DFT results

According to HSE06, AlInOS2 (C2) has a theoretical energy gap of 1.26 eV.
At the GGA-PBEsol level, the (110) face of BiLiPd2 (Fm-3m) (film thickness 4.6 Å) shows a mean nearest-neighbour distance of 2.623 Å, a film thickness t from the outermost nuclear positions of 2.750 Å and a minimum atomic pair distance r_min of 2.582 Å.
At the MACE-MPA-0 (machine-learned potential) level, Ta3CN2 (R32) shows a highest Gamma-point phonon wavenumber of the calculated cell of 477.4 cm^-1 and an enthalpy of mixing ΔH_mix from the P-6m2 end members TaN and TaC of 41.42 meV per atom.
According to LDA, ordered BaZn0.5Cd0.5OSe (Pm) (remark: doubtful: it includes the strain energy of another functional's geometry) has an enthalpy of formation of -1.68 eV/atom.
According to PBEsol+D3, the (11-20) face of delafossite copper indium oxide (film thickness 10.1 Å) has a theoretical energy gap of 0.20 eV.
At the LDA level, a 2D sheet of ordered W0.5Mo0.5STe (Cm) (1 layer thick) (remark: doubtful) shows an ionization energy of 6.01 eV.
According to vdW-DF-cx, a neutral Cl monovacancy (V_Cl) in vacancy-ordered double perovskite Cl6Rb2W (36-atom supercell, elemental reference states) (remark: doubtful: it includes the strain energy of another functional's geometry) has a ΔEf of 3.75 eV.
At the LDA (VWN) level, the (0001) face of Li5Sn2 (R-3m) (film thickness 13.2 Å) shows a N(E) within ~0.2 eV of EF of 0.482 states/eV per atom.